Simulation summary

Calculations on Bi₂₄Nb₂O₄₁ (#16) with r2SCAN yield an ion-clamped dielectric constant of 5.56, a lowest optical phonon frequency ω_opt(Γ) of 22 cm⁻¹, a highest Γ-point phonon frequency including LO–TO splitting of 805 cm⁻¹ and a mean wavenumber of the polar vibrational modes of 43 cm⁻¹.